Q: What does r2SCAN50 give for K4NiPdTe4 (C2/m)?
A: The calculated band-gap energy is 2.91 eV.

Q: What does SCAN+rVV10 give for Pu4SeS3 (Pm-3m) (+0.8% biaxial strain in the (001) plane)?
A: The calculated band-gap energy is 0.00 eV.

Q: What does HSE06 give for CoRu3Si5W (P4mm, #99) (ε_biax = -2.4% in the (001) plane)?
A: The calculated band-gap energy is 0.00 eV.

Task: estimate the r2SCAN+rVV10 result for HfMoPdTi (P4mm, #99).
Answer: calculated band-gap energy 0.00 eV